First-principles data

According to HSE06, a complex of B replacing C and Al replacing Si (B_C–Al_Si) in 3C-silicon carbide (3C polytype, charge -1, spin 1/2, about C3v symmetry, nucleus: Si with 4 C at 1.86 to 1.90 Å, 4.89 Å from the atom with the most spin, mean of 3 alike) (remark: the isotropic part lacks core polarization) has a principal ²⁹Si hyperfine value (smallest in size) of -4.85 MHz, a principal ²⁹Si hyperfine value (middle in size) of -5.05 MHz and a principal ²⁹Si hyperfine value (largest in size) of -9.00 MHz.
According to HSE06, a complex of S replacing O and Hf replacing Si (S_O–Hf_Si) in low quartz (silica) (charge -1, spin 1/2, about C1 symmetry, nucleus: Si with 3 O at 1.64 to 1.66 Å and 1 S at 2.06 Å, 3.03 Å from the atom with the most spin) (remark: this charge is never the stable one; the isotropic part lacks core polarization) has a principal ²⁹Si hyperfine value (smallest in size) of -20.6 MHz, a principal ²⁹Si hyperfine value (middle in size) of -21.7 MHz and a principal ²⁹Si hyperfine value (largest in size) of -60.8 MHz.